Simulation summary

* Rb2NaInI4 in P2/m, +0.75% biaxial strain in the (100) plane: r2SCAN meta-GGA longest distance from Rb to its first shell of neighbours 3.744 Å, strain normal to the (100) plane -0.908 %